compound; space group; case; theory; remark; result
rearranged form of fluorinated monoclinic HfO2(-111), with F, then modified (O replaced by 2 F: 4.6 per nm²); -; recoil ejection of HfF4 from the surface, outward-normal kick to the whole HfF₄ group incl. shared ligands, 2 Hf-F and 2 F-Hf bonds to the surface, Hf 1.26 Å below the highest atom, 1.31 nm² cell, 0 K, single trajectory at 4.253 eV recoil; r2SCAN molecular dynamics; may be off, as the trajectory didn't conserve energy well; "force pulling the HfF4 back (at 32.04 fs) 3.28 eV/Å; force pulling the HfF4 back (at 71.04 fs) 1.62 eV/Å; force pulling the HfF4 back (at 119.04 fs) 1.05 eV/Å; force pulling the HfF4 back (at 185.04 fs) 0.33 eV/Å; force pulling the HfF4 back (at 263.04 fs) 0.13 eV/Å; force pulling the HfF4 back (at 359.03 fs) 0.25 eV/Å"
amorphous indium-gallium oxide (2:1 In:Ga); -; "O atom (bonded to 3 In and 1 Ga; 2.78 Å from the defect) at interstitial H (charge -1; as a hydroxyl; nearest metals In at 2.6 Å, In at 2.6 Å, In at 2.6 Å, Ga at 2.8 Å and In at 2.9 Å)"; HSE06 on r2SCAN geometries; "such values missed their lab check; a learned potential made the glass; it may ionize in a larger cell; metals trap two of the electrons, and in HSE06 such forms are almost never as stable as charge +1"; quadrupole coupling C_Q of ¹⁷O 1.58 MHz
ordered Mg₀.₂₅Zn₀.₇₅Se; P4̄3m; point defect Niᵢ, ordered phase of the alloy; HSE06; "a lower state may be missing; this method missed its lab check"; lowest stable charge 0.00 e
*Ta(CH₃)₃Cl₂ decomposition to *Ta(CH₃)₂Cl₂ + *CH₃ over the Al-terminated (110) facet of Al₃Ta already covered by 17.9 Ta adatoms per nm²; -; slab area 1.4 × 10⁻¹⁴ cm² per cell; optB88-vdW//rev-vdW-DF2; "the same calculation in rev-vdW-DF2 missed its lab check on clean surfaces' barriers; it binds differently on the clean surface; DFT didn't follow the whole path; the clean surface's value is doubtful; further bonds break past the saddle"; energy of the transition state less that on the clean surface, both relative to the gas -4.70 eV
bare, unpassivated (110) GaAs; -; "surface As atom (bonded to 3 Ga, and to Si of the adsorbate; 0.4 Å below the adsorbate-free surface's top heavy atom) beside reacted SiHCl3 (split into Cl2HSi (on As) and Cl (on Ga)), adsorption density 0.74 nm⁻²"; HSE06 ΔSCF on r2SCAN+rVV10 geometries; "its lab check passed, but had no case like this; other products may be lower"; core-level As 3d5/2 binding-energy shift (relative to the substrate's own line) 0.53 eV
wurtzite ZnO(101̄0) fluorinated to 11.9 F/nm²; -; "surface Zn atom (bonded to 2 F and O, and to C of the adsorbate; 1.2 Å below the adsorbate-free surface's top heavy atom) beside reacted AlMe2Cl (split into C2H6Al (on F, O and Zn) and Cl (on Zn)), adsorption density 0.75 nm⁻²"; PBEsol ΔSCF on r2SCAN+rVV10 geometries; "its lab check passed, but had no case like this; the surface is metastable, as it has a lower form; other products may be lower"; core-level Zn 2p3/2 binding-energy shift (relative to the substrate's own line) 0.33 eV
gaseous Ti(CH3CH(CH3)O)3(CH3C(CH3)O); -; -; ωB97M-V//ωB97X-D3(BJ); -; ground-state spin multiplicity 2
interstitial H near the interfaces of the ZrO₂/SiO₂/Si(001) structure; -; 0.7 Å into the amorphous SiO2 from interface 1, the upper (001) face of Si against SiO2, bonded to 2 Si at charge +1, bonded to 1 Zr at charge -1; HISS; "one site in one model; shallow levels aren't counted; its depth differs with its charge"; "stable charge with the Fermi level at the VBM of Si 1 e; stable charge with the Fermi level at the CBM of Si -1 e"
elemental silicon; Fd3̄m; ordered alloy with Te substituting for 1 of 16 Si atoms, neutral Si₁₅Te supercell, space group R3m, (111)[112̄] shear, all other stress components relaxed; PBEsol; "the structure may change to another form before the highest stress; the cell distorts with no load, and only one orientation of that was followed; a metastable form, as the cell has a lower one with no load"; "true shear stress (at 31.9% shear strain) 4.85 GPa; true shear stress (at 35.4% shear strain) 4.91 GPa; true shear stress (at 37.4% shear strain) 4.93 GPa; true shear stress (at 38.9% shear strain) 4.91 GPa; true shear stress (at 40.7% shear strain) 4.75 GPa; true shear stress (at 42.4% shear strain) 4.58 GPa"
wurtzite GaN; P63mc; Be on Ga's site next to Ca on Ga's site, net spin 1 μB at charge -1 and 0 μB at charge -2; HISS; "the pair isn't bound at some charges; from an extrapolated curve; such barriers missed their lab check, and real ones can be far lower"; classical capture barrier from the configuration-coordinate curves (hole capture at charge -2) 0.46 eV
non-crystalline HfO₂ layer over a non-crystalline InGaZnO₄ underlayer; -; "O atom (bonded to 3 Hf at 2.00 to 2.21 Å; 1.8 Å from the defect's centre; 1.8 Å into the amorphous HfO2 from the interface) at an O vacancy (charge +2; 1.8 Å into the amorphous HfO2 from the interface) in a stack"; PBEsol ΔSCF on HSE06 geometries; "atoms' shifts narrowly missed their lab check; one small model of the interface"; "core-level O 1s binding-energy shift (relative to the mean line inside the amorphous HfO2 without the defect) 0.89 eV; initial-state part of the O 1s shift (relative to the mean line inside the amorphous HfO2 without the defect) 0.91 eV; final-state (screening) part of the O 1s shift (relative to the mean line inside the amorphous HfO2 without the defect) -0.02 eV"
TiF4 adsorbed on Si-terminated C54-TiSi2(111) precovered with 13.2 F per nm²; -; 1.36 nm² cell; RPBE//rev-vdW-DF2; "the same calculation in rev-vdW-DF2 missed its lab check on clean surfaces; the surface itself rearranges; the layer rearranges into a lower form than its reference; an adsorbed state may be short-lived; the layer has a lower arrangement that the search missed; the search may have missed a lower arrangement of the layer; may include a further rebuilding of the surface; the layer is metastable"; "adsorption energy (negative if bound) 0.12 eV; change in adsorption energy from the clean surface (positive if weaker) 0.02 eV"
interstitial O near the interface of HfO2 on GaN(0001); -; 0.5 Å into the GaN from interface 1, the Ga face, (0001), of GaN against HfO2, bonded to 4 Ga at charge +1, bonded to 1 Ga + 1 Hf + 1 N at charge 0; HISS; "one site in one model; shallow levels aren't counted; includes a wider rearrangement of the stack; the defect moves or rebonds away from this site; its depth differs with its charge"; "stable charge with the Fermi level at the VBM of GaN 1 e; stable charge with the Fermi level at the CBM of GaN 0.00 e"
initially bare rutile-phase SnO₂(110) with O replaced by F (2 F per O) at an areal density of 0.8 O nm⁻²; -; periodic surface cell, 1.29 nm² in area; RPBE//r2SCAN+rVV10; sensitive to the slab's thickness; shift of the vacuum level from the unmodified surface (against the potential deep in the slab) 0.30 eV
RhAl; Pm-3m; V migration by the vacancy mechanism, on Rh's site, paired with a vacancy of Rh; optB86b-vdW on r2SCAN geometries; not checked against measurements; solute-vacancy binding energy (positive if they attract) 0.07 eV
MoI₄ adsorbed at 6.5 CH₃ nm⁻² precoverage on the Si-terminated tetragonal MoSi₂(112) surface; -; slab area 1.24 × 10⁻¹⁴ cm² per cell; r2SCAN+rVV10//rev-vdW-DF2; "the same calculation in rev-vdW-DF2 missed its lab check on clean surfaces; the surface itself rearranges; the layer has a lower arrangement that the search missed; may include a further rebuilding of the surface"; adsorption energy (negative if bound) -0.53 eV
c-diindium trioxide; -; Hᵢ-N_O associate, M_tot = 1 μ_B at q = +1, M_tot = 0 μ_B at q = 0, metastable state at q = +1; DD-r2SCAN; "one charge is never the lowest (negative U); the host also self-traps holes; such values missed their lab check"; "vertical emission energy if radiative (hole capture at charge 0) 0.46 eV; vertical photoionization energy (hole release from charge +1) 2.39 eV"
α-PbO₂ form of TiO₂ co-doped on the Ti sublattice with 2 La and 1 W per 16 formula units; -; stress-free, lowest-energy arrangement identified; r2SCAN+rVV10; "this method missed its lab check; the rutile cell is partly reconstructed; the rutile cell can't hold a distortion that may lower it; the α-PbO2-type cell is partly reconstructed; these methods wrongly put other TiO2 phases below rutile; the α-PbO2-type cell's phonons weren't tested"; energy relative to the rutile phase -117.1 meV per formula unit
gaseous PtMe2(PMe3); -; name: dimethyl(trimethylphosphine)platinum; B2GP-PLYP-D3(BJ)//ωB97X-D3(BJ); not checked against measurements; "vertical ionization energy 7.93 eV; adiabatic ionization energy 7.09 eV; vertical electron affinity 0.06 eV; adiabatic electron affinity 0.38 eV; anion vertical detachment energy 0.64 eV"
amorphous HfO2 on monolayer MoS2; -; "O atom (bonded to 3 Hf at 2.02 to 2.25 Å; 1.9 Å from the defect's centre; 4.9 Å into the amorphous HfO2 from the interface) at an O vacancy (charge +2; 5.1 Å into the amorphous HfO2 from the interface) in a stack"; HSE06 ΔSCF on HSE06+D3(BJ) geometries; "atoms' shifts narrowly missed their lab check; one small model of the interface; includes a wider rearrangement of the stack"; core-level O 1s binding-energy shift (relative to the same atom without the defect) 0.64 eV
zinc telluride; F4̄3m; point defect Al_Zn, +1 charge state, excluding phonon scattering by free carriers; r2SCAN + T-matrix and Boltzmann transport; "this method missed its lab check on dopants that give free carriers; the defect's scattering is probably a little low"; "lattice thermal conductivity at 300 K (1e17 defects/cm³) 18.1 W/(m K); lattice thermal conductivity at 300 K (1e18 defects/cm³) 18.1 W/(m K); lattice thermal conductivity at 300 K (1e19 defects/cm³) 17.9 W/(m K); lattice thermal conductivity at 300 K (1e20 defects/cm³) 16.3 W/(m K); lattice thermal conductivity at 300 K (1e21 defects/cm³) 10.6 W/(m K)"
the second transition state in the aqueous cleavage of the Si-N bond of Si(NHSiH3)(NH2)2-NH2 (a cluster model of silicon nitride) by HO2⁻ (keeping its O-O bond); -; "3 further explicit waters, etchant at 1 mol/L, associative path; at this point: H transfer"; ωB97M-V/SMD//B3LYP-D4; -; "Si-N Wiberg bond order (bond to the leaving group) 0.53; intrinsic atomic orbital charge on the central Si 1.70 e; intrinsic atomic orbital charge on the leaving N -0.89 e"
Lu2Ni2In; Cmmm; with the a axis shorter than b; RPBE; not checked against measurements; "ballistic conductance per area (across the (001) plane) 0.532 ×10¹⁵ S/m²; ballistic conductance per area (across the (100) plane) 0.607 ×10¹⁵ S/m²; ballistic conductance per area (across the (010) plane) 0.330 ×10¹⁵ S/m²; ballistic conductance per area (across the (110) plane) 0.604 ×10¹⁵ S/m²; ballistic conductance per area (across the (101) plane) 0.656 ×10¹⁵ S/m²; ballistic conductance per area (across the (011) plane) 0.537 ×10¹⁵ S/m²"
gaseous Al(C5H7O3)3 (C5H7O3 has SMILES COC(=O)C=C(C)[O-]); -; from the crystal with space group P1̄, 2 formula units per primitive cell; rev-vdW-DF2; -; lowest harmonic wavenumber 12 cm-1